Computed values

Q: What does PBEsol give for the (1 0 0) surface of orthorhombic nickel monosilicide (NiSi) [No. 59] (8.8 Å slab)?
A: The density of states within about 0.2 eV of the Fermi level is 0.400 states/eV per atom.

Task: estimate the WC result for the tetragonal RhNi<sub>4</sub>Cu<sub>4</sub> (1 0 0) surface [No. 139] (7.6 Å slab).
Answer: density of states within about 0.2 eV of the Fermi level 1.238 states/eV per atom, spin polarisation near the Fermi level -49.27 % and largest spin moment on one atom 0.697 μB